At the r2SCAN level, YAgAl3 (I-4m2) shows a phonon-limited resistivity at 300 K along the best direction in r2SCAN of 11.52 μΩ cm.

According to r2SCAN, LiPd2Sn (Fm-3m) has a phonon-limited resistivity at 300 K along the best direction in r2SCAN of 9.26 μΩ cm.

At the r2SCAN level, Zr5Sn3O (P63/mcm, No. 193) shows a phonon-limited resistivity at 300 K along the best direction in r2SCAN of 38.65 μΩ cm, a ratio of the highest to the lowest resistivity by direction in r2SCAN of 3.97, a phonon-limited resistivity at 77 K by Ziman's formula in r2SCAN of 11.74 μΩ cm, a rise of the phonon-limited resistivity with temperature at 300 K in r2SCAN of 0.366 % per K, a Drude lifetime of the electrons at 300 K in r2SCAN of 7.9 fs and a plasma energy in r2SCAN of 2.84 eV.

At the r2SCAN level, Ni2BeSi (Fm-3m, No. 225) shows a phonon-limited resistivity at 300 K along the best direction in r2SCAN of 7.90 μΩ cm, a ratio of the highest to the lowest resistivity by direction in r2SCAN of 1, a phonon-limited resistivity at 77 K by Ziman's formula in r2SCAN of 1.02 μΩ cm, a rise of the phonon-limited resistivity with temperature at 300 K of 0.39 % per K, a Drude lifetime of the electrons at 300 K in r2SCAN of 10.6 fs and a plasma energy in r2SCAN of 7.64 eV.

At the r2SCAN level, TiCoRhBe (F-43m, No. 216) shows a phonon-limited resistivity at 300 K along the best direction in r2SCAN of 11.00 μΩ cm, a ratio of the highest to the lowest resistivity by direction in r2SCAN of 1, a phonon-limited resistivity at 77 K by Ziman's formula in r2SCAN of 1.24 μΩ cm, a rise of the phonon-limited resistivity with temperature at 300 K of 0.41 % per K, a Drude lifetime of the electrons at 300 K in r2SCAN of 138.3 fs and a plasma energy in r2SCAN of 1.79 eV.

According to r2SCAN, LiIr (P-6m2) has a phonon-limited resistivity at 300 K along the best direction in r2SCAN of 6.66 μΩ cm, a ratio of the highest to the lowest resistivity by direction in r2SCAN of 286.08, a phonon-limited resistivity at 77 K by Ziman's formula of 1.76 μΩ cm, a rise of the phonon-limited resistivity with temperature at 300 K in r2SCAN of 0.35 % per K, a Drude lifetime of the electrons at 300 K in r2SCAN of 9.4 fs and a plasma energy in r2SCAN of 7.23 eV.

According to r2SCAN, LaPtGe2 (Cmcm, No. 63) has a phonon-limited resistivity at 300 K along the best direction in r2SCAN of 22.32 μΩ cm.

According to r2SCAN, Mo2AlSi3 (P4mm, No. 99) has a phonon-limited resistivity at 300 K along the best direction in r2SCAN of 26.66 μΩ cm, a ratio of the highest to the lowest resistivity by direction in r2SCAN of 3.19, a phonon-limited resistivity at 77 K by Ziman's formula in r2SCAN of 3.05 μΩ cm, a rise of the phonon-limited resistivity with temperature at 300 K in r2SCAN of 0.407 % per K, a Drude lifetime of the electrons at 300 K in r2SCAN of 14.2 fs and a plasma energy in r2SCAN of 3.16 eV.

According to r2SCAN, Y2Ni2Sn (Immm, No. 71) has a phonon-limited resistivity at 300 K along the best direction in r2SCAN of 28.79 μΩ cm.

According to r2SCAN, cubic Laves phase LaRh2 has a phonon-limited resistivity at 300 K along the best direction in r2SCAN of 27.71 μΩ cm.

According to r2SCAN, CaSn (Cmcm, No. 63) has a phonon-limited resistivity at 300 K along the best direction in r2SCAN of 32.55 μΩ cm, a ratio of the highest to the lowest resistivity by direction in r2SCAN of 2.04, a phonon-limited resistivity at 77 K by Ziman's formula in r2SCAN of 7.32 μΩ cm, a rise of the phonon-limited resistivity with temperature at 300 K in r2SCAN of 0.351 % per K, a Drude lifetime of the electrons at 300 K of 14.8 fs and a plasma energy in r2SCAN of 2.90 eV.

At the r2SCAN level, Pt2CuIn (I4/mmm, No. 139) shows a phonon-limited resistivity at 300 K along the best direction in r2SCAN of 2.70 μΩ cm, a ratio of the highest to the lowest resistivity by direction in r2SCAN of 1.67, a phonon-limited resistivity at 77 K by Ziman's formula in r2SCAN of 0.73 μΩ cm, a rise of the phonon-limited resistivity with temperature at 300 K in r2SCAN of 0.347 % per K, a Drude lifetime of the electrons at 300 K of 26.5 fs and a plasma energy in r2SCAN of 7.08 eV.